DFT results

GaAs (gallium arsenide) (F-43m, cubic), ordered substitutional alloy with Bi occupying 1/8 of the As sites, electrically neutral F-43m cell of Ga8As7Bi, tensile test along [111], fully relaxed apart from the imposed strain
functional: DFT (r2SCAN)
length of the most stretched Ga–As bond at 0% tensile strain: 2.496 angstrom
length of the most stretched Ga–As bond at 1% tensile strain: 2.514 angstrom
length of the most stretched Ga–As bond at 2.5% tensile strain: 2.541 angstrom
length of the most stretched Ga–As bond at 5% tensile strain: 2.592 angstrom
length of the most stretched Ga–As bond at 7.5% tensile strain: 2.654 angstrom
length of the most stretched Ga–As bond at 10% tensile strain: 2.731 angstrom